Simulation summary

## Ba$_{2}$Mg$_{17}$ (R$\bar{3}$m, No. 166)
r2SCAN, from the optical spectrum results
conduction-electron plasma energy: 3.30 eV

## NaPb$_{2}$LaSe$_{4}$ (Imma, No. 74), temperature: 600, bands: hse06, carriers: holes, doping: 19
strained cells' stresses (r2SCAN) results
P-wave modulus (AMSET input): 76 GPa